First-principles data

(2×1)-reconstructed silicon (100) surface with one hydrogen atom bonded to each dimer atom, one impact of a neutral 25 eV Xe atom, normal incidence, impact parameter 1.92 Å to Si (1.2 Å below the top) and 0.14 Å to another Si (2.5 Å below the top), slab at 0 K, depths below the host's highest atom, negative above it | r²SCAN molecular dynamics (remark: one trajectory, not a mean) | distance from the projectile to the nearest atom at 1.3 fs: 3.38 Å | distance from the projectile to the nearest atom at 11.6 fs: 3.07 Å | distance from the projectile to the nearest atom at 22.3 fs: 2.90 Å | distance from the projectile to the nearest atom at 33.1 fs: 2.92 Å | distance from the projectile to the nearest atom at 44.1 fs: 2.83 Å | distance from the projectile to the nearest atom at 55.1 fs: 2.48 Å
hydroxylated monoclinic HfO2(-111), with 2.3 terminal OH, 2.3 bridging OH and 2.3 H2O per nm², one impact of a neutral 50 eV Ar atom, incident at 90° to the surface plane, undeflected path 1.16 Å from H and 1.18 Å from O, respectively 0.2 Å above and 0.3 Å below the highest host atom, depth positive below that atom, target temperature 0 K | r²SCAN molecular dynamics (remark: one trajectory, not a mean) | distance from the projectile to the nearest atom at 176.5 fs: 3.68 Å
pristine molybdenum (110) surface, one impact of a neutral 75 eV Ar atom, normal impact on a slab at 0 K, aimed 0.1 Å off center in the widest gap between top atoms, with top Mo atoms 1.56 and 1.72 Å off the incident axis, signed depth from the topmost host atom, negative outward | r²SCAN molecular dynamics (remark: one trajectory, not a mean) | distance from the projectile to the nearest atom at 305.7 fs: 4.54 Å
reconstructed bare β-Si<sub>3</sub>N<sub>4</sub>(0001), one impact of a neutral 5 eV H atom, normal incidence, aimed 0.1 Å from the highest Si atom, along a line passing 0.10 Å from Si 0.6 Å below the top and 1.66 Å from N at the top, slab at 0 K, depths measured down from the host's highest atom, negative above it | r²SCAN molecular dynamics (remark: one trajectory, not a mean) | distance from the projectile to the nearest atom at 12.2 fs: 2.21 Å | distance from the projectile to the nearest atom at 14.3 fs: 2.87 Å